DFT results

A15 PtV3, substitutional W on the vanadium site, substitution level 1/24 / PBEsol / ΔE_sub: 0.65 eV
La2Y2Lu2O9 (lanthanum yttrium lutetium oxide) in P-3m1, no. 164, substitutional Sc on the Y site, substitution level 1/6 / HSE06 / ΔE_sub: 0.46 eV